Calculated properties

When a pair made of an Al dopant on a Si site and a N-site vacancy in beta-silicon nitride (charge state 0, at the N site with 3 Si neighbors at 1.73 Å) is calculated with r2SCAN (remark: the vacancy's electrons may be shared out unevenly), the Bader charge of N (mean over 2 atoms 3.1 Å from the defect's centre) is -2.30 e, the Bader charge of N (mean over 2 atoms 3.4 Å from the defect's centre) is -2.30 e and the Bader charge of N (one atom 3.6 Å from the defect's centre) is -2.30 e.